DFT results

With HSE06, we obtain for an O vacancy close to the interface between SiO$_2$ and 4H-SiC(1$\bar{1}$00) (4.6 Å into the amorphous SiO2 from interface 2, at a site bonded to 2 Si) (remark: one site in one model) a net spin magnetic moment in charge state +2 of 0.00 μ_B and a nearest Si–Si spacing across the vacancy for q = +2 of 7.02 Å. Calculations on the ligand-exchange equilibrium [Si(C$_2$H$_3$O$_2$)(OH)$_4$]⁻ + C$_2$H$_4$O$_2$ ⇌ [Si(C$_2$H$_3$O$_2$)$_2$(OH)$_3$]⁻ + H$_2$O in water (ligand, in any protonation state: acetate) with r2SCAN-D4/SMD//B3LYP-D4 with no outer waters (remark: not checked against measurements, and ωB97M-V/SMD's mean absolute error on binding constants is 8.1 log units) yield a log K at 25 °C of 1.4. With transition-state theory on optB88-vdW//r2SCAN+rVV10, we obtain for the reaction HexSH → C6H13* + S* + H* (in which further bonds part too; HexSH = hexanethiol) on bare Mo(110) (1.12 nm² cell, gas at 10 Pa) (remark: r2SCAN+rVV10 missed its lab check on sticking probabilities; crowded by its periodic images; other bonds change too; with estimated vibrations) a common logarithm of the net per-site reaction rate in s⁻¹ at 150 °C, competition from other reactions ignored of 3.0, a common logarithm of the net per-site reaction rate in s⁻¹ at 250 °C, competition from other reactions ignored of 4.2, a common logarithm of the net per-site reaction rate in s⁻¹ at 350 °C, competition from other reactions ignored of 4.3 and a common logarithm of the net per-site reaction rate in s⁻¹ at 450 °C, competition from other reactions ignored of 4.3. Calculations on the reaction 23 NiSi(s) + Ni(Me-amd)2(g) → 12 Ni2Si(s) + Si3N4(s) + 8 SiC(s) + 9 H2(g) (Me-amd: N,N'-dimethylacetamidinate) with RPBE//rev-vdW-DF2 (remark: this method missed its lab check, putting depositions too far uphill) yield a reaction energy (electronic) of -4.71 eV, a Gibbs reaction energy at 200 °C, all gases at 1 bar each of -10.17 eV, a Gibbs reaction energy at 300 °C, all gases at 1 bar each of -10.93 eV and a Gibbs reaction energy at 400 °C, all gases at 1 bar each of -11.68 eV. With RPBE on rescaled r2SCAN geometries, we obtain for the V_C–H complex in TiC (space group Fm$\bar{3}$m, #225) (remark: not checked against measurements) a log10 of the vacancy-to-host-atom ratio at which half of the hydrogen is trapped at 100 °C of -25.8, a log10 of the vacancy-to-host-atom ratio at which half of the hydrogen is trapped at 400 °C of -14.2 and a log10 of the vacancy-to-host-atom ratio at which half of the hydrogen is trapped at 800 °C of -8.9. Calculations on [Mg(H$_2$O)$_6$]^2+ + NH$_3$ <=> [Mg(NH$_3$)(H$_2$O)$_5$]^2+ + H$_2$O (aqueous) with ωB97M-V/C-PCM//B3LYP-D4 with no outer waters (remark: the same calculation in ωB97M-V/SMD missed its lab check) yield a log K for binding at 25 °C of 2.2. With scalar-relativistic CCSD(T), we obtain for a free pair of neutral carbon and scandium atoms (lowest electronic state found, classical scattering by the repulsive part of the potential, by centre-of-mass energy) (remark: not checked against measurements) a transport cross-section σ$_{tr}$ at E = 100 eV of 1.93 Å², a transport cross-section σ$_{tr}$ at E = 300 eV of 1.11 Å², a transport cross-section σ$_{tr}$ at E = 1000 eV of 0.469 Å² and a transport cross-section σ$_{tr}$ at E = 3000 eV of 0.184 Å². With PBE0-D3(BJ)//ωB97X-D3(BJ), we obtain for the product complex of the gas-phase ligand exchange Pt(MeCp)(CH3)3 + AlI3 → Pt(MeCp)(CH3)2I + Al(CH3)I2 (singlet) (remark: not checked against measurements) a H(298 K) − ΣH(free reactants, 298 K) of -93.8 kJ mol⁻¹. Calculations on O impurity at the (11$\bar{2}$1) symmetric tilt boundary with [1$\bar{1}$00] tilt axis in hexagonal close-packed Ru (substituting for Ru 0.9 Å from the boundary plane, one solute atom per 0.84 nm²) with r2SCAN (remark: this method missed its lab check) yield an energy of the segregated solute minus that of the solute on an interstitial site in bulk Ru of -0.53 eV. With PBE0-D3(BJ)//ωB97X-D3(BJ), we obtain for the gas-phase protolysis WF6 + N2H4 → W(NH2NH)F5 + HF (remark: the same calculation in ωB97M-V missed its lab check on activation energies) a ΔH‡(298 K) relative to separated reactants on the singlet surface of 65.0 kJ mol⁻¹. Calculations on an In dangling bond (backed by two P and one O) with added H near the interface of Al2O3 on In-terminated InP(001) (0.4 Å into the InP from interface 1, the upper cation-terminated (001) face of InP against Al2O3) with HISS (remark: one site in one model; a lower structure may be missing; not checked against measurements) yield a binding energy of H relative to a free H atom (positive if bound), charge state 0 before and after binding of 2.85 eV and a H removal energy referenced to the free atom at E$_F$ = E$_v$ + E$_g$ of InP (positive if bound) of 2.85 eV. Calculations on the gas-phase dissociation AlEtCl⁺ → AlEt + Cl⁺ with ωB97M-V//ωB97X-D3(BJ) (remark: not checked against measurements) yield an E$_{diss}$ at 0 K of 9.83 eV.